With HSE06+D3, we obtain for Mo2SSe3 in No. 31 a volume of 19.5 Å³ per atom. Calculations on AgAl4Cu2 in No. 65 with MS0 yield a volume of 15.1 Å³ per atom. Calculations on BiRhSe in No. 198 (P = 3 GPa) with SevenNet-l3i5 (machine-learned potential) yield a volume of 21.1 Å³ per atom. With rev-vdW-DF2, we obtain for SOBr2 in P21/c (at 1 GPa) a volume of 24.2 Å³ per atom. With DFT (r2SCAN), we obtain for CrLi2NaO4 in No. 121 (P = 7.5 GPa) a volume of 9.9 Å³ per atom. Calculations on Cd4STe3 in No. 215 with PET-OMat-S (machine-learned potential) yield a volume of 33.6 Å³ per atom. Calculations on CS2 (carbon disulfide) in No. 136 with DFT (LDA) yield a volume of 22.9 Å³ per atom. With DFT (r2SCAN), we obtain for Ag4Ge2S4TeSe in Cm (+1% biaxial strain in the (001) plane) a volume of 24.6 Å³ per atom. With hybrid DFT (HSE06), we obtain for AuNi7Sn8 in No. 164 a volume of 17.6 Å³ per atom. Calculations on AgNiTi4 in No. 123 ((110)-plane biaxial strain: +1%) with HSEsol yield a volume of 15.4 Å³ per atom. Calculations on AuCu3Sn4 in No. 164 with DFT (r2SCAN) yield a volume of 19.7 Å³ per atom. With DFT (r2SCAN), we obtain for Cd4S3Se in Pc a volume of 26.3 Å³ per atom.